| formula | symmetry | method | fraction of the lattice thermal conductivity due to wave-like tunneling at 300 K with the HSE06 hybrid functional [%] | HSE06 Boltzmann-transport lattice thermal conductivity anisotropy (highest/lowest direction) at 300 K | lattice thermal conductivity along the least conductive direction at 300 K (BTE, HSE06) [W/m·K] | HSE06 average phonon linewidth-to-frequency ratio at 300 K [%] | orientationally averaged κph at T = 300 K from the BTE with HSE06 force constants [W/m·K] |
|---|---|---|---|---|---|---|---|
| NaGe2N3 | Cmc21 | Boltzmann equation in the hybrid HSE06 | 0.90 | 1.27 | 26.87 | 0.7 | 31.51 |